reaction of GeH<sub>4</sub> with HCl to form GeH<sub>3</sub>Cl and H<sub>2</sub> in the gas phase by ωB97X-D3(BJ) → Ge-Cl distance (new bond in the first product) 2.15 Å, Ge-Cl Mayer bond order (new bond in the first product) 1.01, Hirshfeld charge on the Ge in the first product 0.33 e, H-H distance (new bond in the second product) 0.76 Å, H-H Mayer bond order (new bond in the second product) 1.00
Ni adatom on freestanding 1H-MoS<sub>2</sub> (monolayer, ε = 2% biaxial tension) with one S vacancy on each side, nearest to each other, adsorbed state, 79-atom supercell of the sheet by r2SCAN+rVV10 → highest filled level relative to the vacuum (on the atom's side) -5.81 eV, lowest empty level relative to the vacuum (on the atom's side) -4.83 eV
the gas-phase dissociation Si(vinyl)Cl2⁺ → Si(vinyl)Cl + Cl⁺ by ωB97M-V//ωB97X-D3(BJ) (remark: not checked against measurements) → dissociation energy at 0 K 9.13 eV
orthorhombic dinickel silicide in Pnma, No. 62, freestanding [001]-oriented nanowire, 0.48 nm in diameter,, wire stoichiometry Ni<sub>8</sub>Si<sub>4</sub>, 12 atoms in the 1D unit cell by PBEsol on rescaled r2SCAN geometries (remark: not checked against measurements) → excess energy over the bulk crystal (0 K) 1.372 eV/atom, excess energy per nominal surface area (0 K) 2.49 J/m²
amorphous Si<sub>3</sub>N<sub>4</sub> with 4.3×10¹⁴ cm⁻² NH<sub>2</sub> and 4.3×10¹⁴ cm⁻² NH, reaction SiH2I2 → SiH2I* + I*, in-plane cell area 1.16 nm² by rev-vdW-DF2//r2SCAN+rVV10 (remark: not checked against measurements; its edge-sharing tetrahedra may be unusually reactive; one patch of a glass that a learned potential made; the slab has a lower form) → reaction energy (from the separated reactants to the adsorbed products) -0.90 eV
aqueous H<sub>2</sub>O<sub>2</sub> etch step on an oxidized Hf nitride surface (cluster Hf(OH)<sub>3</sub>-NHHf(OH)<sub>3</sub>, Hf-N bond broken, O-O bond kept), 3 additional explicit H₂O, etchant at 1 mol L⁻¹, path starting with binding of the new group at the metal center by ωB97M-V/SMD//B3LYP-D4 (remark: this method missed its lab check; no saddle was found, so a constrained structure stands in for it; includes the metal's uptake of water; the metal may hold too few waters; forms with a further bridge, which can be much lower, were left out) → Gibbs energy of the third transition state relative to the separated reactants (Hf-N breaks, 25 °C) -106.9 kJ/mol
amorphous In-Ga-Zn oxide (In:Ga:Zn = 1:1:2), O atom (bonded to 1 In, 1 Ga and 1 Zn at 1.83 to 2.12 Å), defect-free, quenched sample 3 by r2SCAN (remark: such values missed their lab check; a learned potential made the glass) → quadrupole coupling C_Q of ¹⁷O 5.62 MHz, field-gradient asymmetry η 0.20
low-cristobalite SiO<sub>2</sub>(101) (single-silanol coverage: 4.9 nm⁻²), band of the Si-I stretch of I bonded to Si (mixed with the skeletal bend at SiH2 bonded to I and O; one mode per cell) at the reacting site before the step O-SiH2I* + H2O → O-SiH2(OH)* + HI (earlier: SiH2I2 binds at O-H and loses I as HI), 1.6 nm² per periodic cell by PBEsol (remark: not checked against measurements; less sure, as it couples to atoms that were held; rough, from few k-points) → infrared intensity (per cell, summed over both in-plane directions) 73 km/mol
gas-phase dissociative electron attachment e⁻ + SnCp → Sn⁻ + Cp by ωB97M-V//ωB97X-D3(BJ) (remark: not checked against measurements) → thermochemical threshold energy at 0 K 1.21 eV
adsorbate-free Cu (111) facet, Br atom (in Br2Ge; bonded to Ge, and to 3 Cu of the surface; one of 2 alike) of reacted GeBr4 (split into Br2Ge (on Cu) and 2 × Br (on Cu)), surface coverage 1.14 nm⁻² by PBEsol ΔSCF on r2SCAN+rVV10 geometries (remark: not checked against measurements; other products may be lower) → core-level Br 3d5/2 binding-energy shift (relative to Br bonded to Ge in gaseous GeBr4, after adding the adsorbate-free surface's work function) -2.49 eV
free pair of neutral rubidium atoms, lowest-energy state found, with respect to the isolated atoms by scalar-relativistic PBE0 (remark: not checked against measurements) → interaction energy (2.2 Å apart) 4.185 eV, interaction energy (2.4 Å apart) 2.286 eV, interaction energy (2.6 Å apart) 1.253 eV, interaction energy (2.8 Å apart) 0.656 eV, interaction energy (3 Å apart) 0.279 eV, interaction energy (3.25 Å apart) -0.033 eV
Sn in place of one Al atom 2.7 Å below the Al-terminated γ-TiAl(110) surface, indices of the four-atom cell by rev-vdW-DF2 (remark: this method missed its lab check on pure metals) → substitution energy (Sn taken from solid α-Sn, Al returned to solid Al) 0.26 eV, segregation energy (from the like site 5.5 Å deep, negative if this site is favored) 0.01 eV
wurtzite gallium nitride in P6<sub>3</sub>mc, No. 186, As<sub>Ga</sub> center, neutral defects, 1 × 10²⁰ cm⁻³, directionally averaged by PBEsol (partly with r2SCAN force constants) + T-matrix and Boltzmann transport (remark: the same calculation in r2SCAN missed its lab check) → lattice thermal conductivity at 300 K (free paths limited by boundaries to 20 nm) 15.5 W/(m K), lattice thermal conductivity at 300 K (free paths limited by boundaries to 100 nm) 32.4 W/(m K), lattice thermal conductivity at 300 K (free paths limited by boundaries to 1000 nm) 57.1 W/(m K)
Σ9 (114)[1-10] symmetric tilt grain boundary in fluorite NiSi2 by PBEsol (remark: not checked against measurements; a lower structure may exist; may depend on the cell's size) → work of separation 2.66 J/m²
non-crystalline HfO<sub>2</sub> with 6.7 surface OH groups per square nanometer, HfCl4 adsorbed on a full inhibitor layer of trimethoxy(phenyl)silane (bound by SiPh(OMe)3 + H* → SiC8H11O2* + CH4O; 2.5 per nm²), 10 Pa gas pressure, 1.19 nm² cell by transition-state theory on r2SCAN+rVV10 (remark: not checked against measurements; one patch of a glass that a learned potential made; with estimated vibrations) → log10 of the equilibrium fractional coverage by the intact molecule, ignoring reactions (250 °C) -5.4
TiO<sub>2</sub>:Ca,F (α-PbO<sub>2</sub> structure, 1 Ca_Ti and 2 F_O per cell of 16 f.u.), most stable configuration found, fully relaxed cell by r2SCAN+rVV10 (remark: this method missed its lab check; the rutile cell can't hold a distortion that may lower it; these methods wrongly put other TiO2 phases below rutile; the α-PbO2-type cell's phonons weren't tested) → energy relative to the rutile phase -35.0 meV per formula unit
polar orthorhombic (Pca21) Hf0.5Zr0.5O2 with Ce on 6.25% of the cation sites, (111) film at +2% biaxial strain, one quasi-random Hf15Zr15Ce2O64 cell, uniform polarization reversal through the tetragonal structure by LDA (remark: the same calculation in r2SCAN+rVV10 missed its lab check; the tetragonal structure is distorted; real films switch at far lower fields) → intrinsic coercive field from the path's steepest slope (forward) 10.0 MV/cm, intrinsic coercive field from the path's steepest slope (backward) 9.1 MV/cm
amorphous indium gallium oxide (In:Ga = 3:1 in atomic ratio) with interstitial oxygen, site hosting a peroxide (O₂²⁻) unit at defect charge 0, one O lying 2.20 and 2.24 Å from two In atoms, the other 1.89 Å from Ga and 2.14 Å from In by DD-PBE0 (remark: a learned potential made the glass; not checked against measurements, and a related check on crystals missed; one site in one model) → transition level below conduction band (0/-2) 0.88 eV, transition level above valence band (0/-2) 2.12 eV
the gas-phase dissociative electron attachment e⁻ + AlCl(OEt) → Al(OEt) + Cl⁻ by B2GP-PLYP-D3(BJ)//ωB97X-D3(BJ) (remark: not checked against measurements) → thermochemical threshold energy at 0 K -0.52 eV
ZB AlN containing 8.33% calcium and 4.17% tantalum (cation basis), 0 GPa, Al<sub>42</sub>Ca<sub>4</sub>Ta<sub>2</sub>N<sub>48</sub> quasirandom supercell, single configuration by r2SCAN (remark: not checked against measurements) → lattice constant a 4.462 Å
non-crystalline Al<sub>2</sub>O<sub>3</sub> carrying 7.2 OH per nm² of surface, Mg atom (bonded to 2 C, and to 4 O of the surface) of intact adsorbed MgCp2, surface coverage 0.90 nm⁻² by PBEsol ΔSCF on r2SCAN+rVV10 geometries (remark: not checked against measurements; one small patch, and a learned potential made the glass; the surface is metastable, as it has a lower form; partly dissociated, with a bond stretched by over 18%; a bond of the surface opens) → core-level Mg 2p3/2 binding-energy shift (relative to Mg bonded to 10 C in gaseous MgCp2) -1.28 eV
Al(Me-amd)(C<sub>2</sub>H<sub>5</sub>)<sub>2</sub> adsorbed on Al/Ni-terminated NiAl(110), Me-amd: N,N'-dimethylacetamidinate by rev-vdW-DF2 (remark: this method missed its lab check) → adsorption energy (negative if bound) -1.47 eV, formation energy (against Al(s), CH4(g), NH3(g) and H2(g)) 4.67 eV
orthorhombic barium monogermanide in Cmcm, No. 63, crystal structure from r2SCAN, cell edges c, a, b in order of increasing length by HSE06 + Boltzmann transport with a constant mean free path (remark: not checked against measurements) → transverse orbital magnetoresistance Δρ/ρ (averaged over three axes, with field times mean free path at 100 T nm) 2.9 %, transverse orbital magnetoresistance Δρ/ρ (averaged over three axes, with field times mean free path at 1000 T nm) 150 %, longitudinal orbital magnetoresistance Δρ/ρ (averaged over three axes, with field times mean free path at 100 T nm) 0.28 %, longitudinal orbital magnetoresistance Δρ/ρ (averaged over three axes, with field times mean free path at 1000 T nm) 4.4 %
clean Ge(100) surface in the p(2×2) buckled-dimer reconstruction, etch step Cl2(g) → 2 Cl (each on 1 Ge) (Cl2 breaking its Cl-Cl bond), 1.28 nm² slab cell by r2SCAN+rVV10 (remark: not checked against measurements; no saddle was found) → activation barrier (from the start of the path) 0.00 eV